Calculated properties

- IrSi2 (111) surface (Fm-3m, No. 225), 6.6 Å film: r2SCAN mean NN distance 2.405 angstrom, film thickness (nucleus to nucleus) 4.570 angstrom, shortest interatomic contact 2.400 angstrom
- AlInO3 (11-20) surface (R3c, No. 161), 7.7 Å film: PBEsol mean NN distance 1.906 angstrom, film thickness (nucleus to nucleus) 6.998 angstrom, shortest interatomic contact 1.802 angstrom
- B-Ta2O5 (001) surface (C2/c, No. 15), 13.4 Å film: r2SCAN mean NN distance 1.878 angstrom, film thickness (nucleus to nucleus) 14.59 angstrom, shortest interatomic contact 1.737 angstrom
- YB4 (P4/mbm), (100) surface, 14.2 Å film: PBE mean NN distance 1.880 angstrom, film thickness (nucleus to nucleus) 13.17 angstrom, shortest interatomic contact 1.629 angstrom
- Ga3PAs2 (Imm2), (100) surface, 6.0 Å film: PBE mean NN distance 2.409 angstrom, film thickness (nucleus to nucleus) 4.525 angstrom, shortest interatomic contact 2.350 angstrom
- Mg3ZnO4 (110) surface (P4/mmm, No. 123), 6.3 Å film: PBEsol mean NN distance 2.098 angstrom, film thickness (nucleus to nucleus) 4.346 angstrom, shortest interatomic contact 2.078 angstrom
- TiNiGa (10-10) surface (P-62m, No. 189), 11.6 Å film: PBEsol mean NN distance 2.449 angstrom, film thickness (nucleus to nucleus) 10.08 angstrom, shortest interatomic contact 2.403 angstrom
- LiAuSn (11-20) surface (P63/mmc, No. 194), 9.5 Å film: PBE mean NN distance 2.806 angstrom, film thickness (nucleus to nucleus) 7.658 angstrom, shortest interatomic contact 2.717 angstrom
- MgZn2S3 (11-20) surface (R3m, No. 160), 5.8 Å film: PBEsol mean NN distance 2.288 angstrom, film thickness (nucleus to nucleus) 4.233 angstrom, shortest interatomic contact 2.234 angstrom
- Au3In2Sb (010) surface (C2/m, No. 12), 7.9 Å film: PBEsol mean NN distance 2.841 angstrom, film thickness (nucleus to nucleus) 5.858 angstrom, shortest interatomic contact 2.749 angstrom
- MoN (P63/mmc), (11-20) surface, 5.7 Å film: PBE mean NN distance 2.080 angstrom, film thickness (nucleus to nucleus) 4.117 angstrom, shortest interatomic contact 2.068 angstrom
- CuAuSn (001) surface (I4/mmm, No. 139), 12.8 Å film: PBEsol mean NN distance 2.714 angstrom, film thickness (nucleus to nucleus) 10.46 angstrom, shortest interatomic contact 2.657 angstrom